Simulation summary

Within optB88-vdW, Sn at the Mg position (Sn_Mg) in Zr4Mg3 [#176] (1 in 12) (remark: doubtful: it includes the strain energy of another functional's geometry) is found to have a substitutional energy of -1.02 eV.

Hf at the Zr position (Hf_Zr) in CoFeZr4 [#97] (1 in 16) was studied in DFT (PBEsol), where its substitutional energy equals -0.05 eV.

Within PET-OMAD-S (machine-learned potential), Hf at the Ta position (Hf_Ta) (3-fold site) in AlTa3C2 MAX phase (1 in 24) is found to have a substitutional energy of -0.38 eV.

Within hybrid DFT (HSE06), In at the Nb position (In_Nb) in monoclinic fergusonite NbLuO4 (1 in 4) (remark: doubtful: it includes the strain energy of another functional's geometry) is found to have a substitutional energy of 9.43 eV.